Simulation summary

Crystal, Symmetry, Method, Density of states within about 0.2 eV of the Fermi level [states/eV per atom], Mean Fermi velocity [10⁵ m/s]
cubic BiAgMgBa, F-43m, TM, 0.215, 5.204